Within GGA-PBEsol, Sc substituting for Mn in MnRu2Sb (space group Fm-3m) (1 in 8) is found to have a lattice parameter a of 6.179 Å, a mean dopant–neighbour distance over the 8 closest atoms of 2.716 Å and a volume change per atom of 0.909 %. Within r²SCAN, In2Ga3AlSb6 (space group Pm) is found to have a lattice parameter a of 7.683 Å, a length of lattice vector b of 4.449 Å and a c lattice constant of 10.87 Å. Within r²SCAN, Au on a lattice site (Au(Ge)) in 2H-Ge (1 in 48) is found to have a lattice parameter a of 3.986 Å, a c lattice constant of 6.645 Å, a mean dopant–neighbour distance over the 4 closest atoms of 2.463 Å and a volume change per atom of 0.319 %. Within r²SCAN, Zr5Pb3Te (space group P63/mcm) is found to have a lattice parameter a of 8.844 Å and a c lattice constant of 6.190 Å. Au on the Zn site (Au(Zn)) in AgZn2AlS4 (space group I-42m) (1 in 8) was studied in r²SCAN, where its lattice parameter a equals 5.593 Å, its c lattice constant equals 10.52 Å, its mean dopant–neighbour distance over the 4 closest atoms equals 2.463 Å and its volume change per atom equals 0.944 %. Ge on the P site (Ge(P)) (next to 3 Ga and 1 In) in InGa3P2As2 (space group R3m) (1 in 8) was studied in r²SCAN, where its lattice parameter a equals 4.000 Å, its c lattice constant equals 39.77 Å, its mean dopant–neighbour distance over the 4 closest atoms equals 2.456 Å and its volume change per atom equals 0.581 %. CsRb4Br5 (space group I4/mmm) was studied in HSE, where its lattice parameter a equals 4.998 Å, its c lattice constant equals 35.26 Å, its density ρ equals 3.297 g/cc, its nearest-neighbor distance averaged over all atoms equals 3.481 Å and its shortest interatomic distance equals 3.456 Å. Pd substituting for Ag (13-fold site) in Ca2ScAg3 (space group P4/mmm) (16.7% Pd) was studied in r²SCAN, where its lattice parameter a equals 3.529 Å, its c lattice constant equals 10.93 Å, its mean dopant–neighbour distance over the 13 closest atoms equals 3.187 Å and its volume change per atom equals -1.917 %. Within HSE, Cd3Hg2SeTe4 (space group Imm2) is found to have a lattice parameter a of 4.593 Å, a length of lattice vector b of 4.595 Å, a c lattice constant of 32.28 Å, a density ρ of 6.473 g/cc, a nearest-neighbor distance averaged over all atoms of 2.794 Å and a shortest interatomic distance of 2.700 Å. Mg2YPd4Sn (space group R-3m) was studied in r²SCAN, where its lattice parameter a equals 4.672 Å and its c lattice constant equals 22.56 Å. TiTaW2Co12 (space group Amm2) was studied in r²SCAN, where its lattice parameter a equals 5.039 Å, its length of lattice vector b equals 7.129 Å and its c lattice constant equals 10.08 Å. Within r²SCAN, Cl on the Te site (Cl(Te)) in Zr6CuTe2 (space group P31m) (1 in 12) is found to have a lattice parameter a of 7.634 Å, a c lattice constant of 3.810 Å, a mean dopant–neighbour distance over the 9 closest atoms of 2.961 Å and a volume change per atom of -0.709 %.